First-principles data

formula & case & functional & remark & result \\
\hline
bare Mo(110) & Mo(CO)6 adsorbed on a full inhibitor layer of iodoethane (bound by EtI → C2H5* + I*; 2.6 per nm²), less one molecule per cell,, 1.54 nm² cell & r2SCAN+rVV10 & it binds more strongly between the inhibitors & minimum O(molecule)–Mo(surface) distance 2.22 Å; q$_{Bader}$ of the adsorbed molecule -0.22 e \\
OH-terminated a-MoO$_{3}$ (4.1 OH/nm²) as a model for molybdenum native oxide & H2O adsorbed on a full inhibitor layer of ethanol (bound by EtOH + OH* → C2H5O* + H2O; 3.4 per nm²), 1.46 nm² cell & r2SCAN+rVV10 & one patch of a glass that a learned potential made & minimum O(molecule)–Mo(surface) distance 2.39 Å; minimum H(molecule)–O(surface) distance 2.02 Å; q$_{Bader}$ of the adsorbed molecule 0.04 e \\